Calculations on the neutral Pd vacancy (V_Pd) (next to 6 Ni, 2 Pd and 4 Sn) in Ni3 Pd3 Sn2 [Pmmm, No. 47] (32-atom cell, from the pure elements) with DFT (PBEsol) yield an E_f of 1.61 eV.
With hybrid DFT (HSE06), we obtain for a neutral Al-on-Cu antisite (Al_Cu) in Al1 Cu3 [P63/mmc, No. 194] (24-atom cell, Al-rich) (remark: doubtful: it includes the strain energy of another functional's geometry) an E_f of -0.31 eV.
With hybrid DFT (HSE06), we obtain for neutral O in an interstitial position (O_i) in S1 Sc2 [P4/nmm, No. 129] (24-atom cell, S-rich) (remark: doubtful: it includes the strain energy of another functional's geometry) an E_f of -5.23 eV.
With hybrid DFT (HSE06), we obtain for the neutral Ti vacancy (Vac_Ti) in Sn2 Ti1 V5 [P-4m2, No. 115] (32-atom cell, from the pure elements) (remark: doubtful: it includes the strain energy of another functional's geometry) an E_f of 2.30 eV.
With DFT (PBEsol), we obtain for neutral O in an interstitial position (O_i) in B1 Ni2 Pt1 [Cmcm, No. 63] (24-atom cell, from the pure elements) an E_f of 0.70 eV.
Calculations on a neutral Se interstitial in Pb8S5Se3 [Pmm2] (32-atom cell, from the pure elements) with hybrid DFT (HSE06) (remark: doubtful: it includes the strain energy of another functional's geometry) yield an E_f of 1.54 eV.
With SevenNet-0 (machine-learned potential), we obtain for the neutral In vacancy (V_In) (next to 1 As and 3 Sb) in Al1 As1 In1 Sb1 [R3m, No. 160] (32-atom cell, from the pure elements) an E_f of 0.68 eV.
Calculations on a neutral Ru-on-Ga antisite (Ru_Ga) in Ga4 Pt1 Ru2 [I4/mmm, No. 139] (28-atom cell, from the pure elements) with DFT (PBEsol) yield an E_f of 2.02 eV.
With DFT (LDA), we obtain for the neutral In vacancy (V_In) (site 1 of 8) in As3 In8 P4 Sb1 [P3m1, No. 156] (48-atom cell, from the pure elements) (remark: doubtful: it includes the strain energy of another functional's geometry) an E_f of 4.10 eV.
Calculations on the neutral Sc vacancy (V_Sc) in La1 N1 O2 Sc2 [P-3m1, No. 164] (24-atom cell, from the pure elements) with DFT (r2SCAN) (remark: doubtful) yield an E_f of 4.37 eV.
Calculations on the neutral C vacancy (V_C) in C1 Si5 Sn2 [Pm, No. 6] (32-atom cell, from the pure elements) with PET-OMat-S (machine-learned potential) yield an E_f of -3.98 eV.
Calculations on the neutral Ge vacancy (V_Ge) (next to 1 Ge and 3 Si) in ordered Sn0.3Ge0.3Si0.4 [Cm, No. 8] (30-atom cell, from the pure elements) with PET-OMAD-S (machine-learned potential) (remark: doubtful: a label or description may not fit the structure that was computed) yield an E_f of 1.55 eV.
With vdW-DF-C09, we obtain for a neutral Pd-on-Ta antisite (Pd_Ta) in Au1 Pd9 Ta2 [P4/mmm, No. 123] (24-atom cell, from the pure elements) (remark: doubtful: it includes the strain energy of another functional's geometry) an E_f of 2.17 eV.
With DFT (LDA), we obtain for the neutral W vacancy (V_W) (site 5 of 5) in Cr1 N6 W5 [P3m1, No. 156] (48-atom cell, from the pure elements) (remark: doubtful: it includes the strain energy of another functional's geometry) an E_f of 2.52 eV.
With DFT (r2SCAN), we obtain for a neutral Fe-on-Ta antisite (Fe_Ta) (8-fold site) in Fe1 Ta3 W2 [P4/mmm, No. 123] (24-atom cell, from the pure elements) an E_f of 1.51 eV.
Calculations on the neutral Cu vacancy (V_Cu) (site 2 of 3) in Cu5 Pd4 Rh1 [P4/mmm, No. 123] (40-atom cell, from the pure elements) with DFT (r2SCAN) yield an E_f of 1.22 eV.